First-principles data

Task: estimate the PBE0-D3(BJ)//ωB97X-D3(BJ) result for the gas-phase ligand exchange Cu(dmap)2 + AlCl3 → Cu(dmap)Cl + Al(dmap)Cl2 (dmap: 1-dimethylamino-2-propoxide) (remark: not checked against measurements).
Answer: ΔH‡ (298 K, doublet path, vs. separated reactants) -116.5 kJ/mol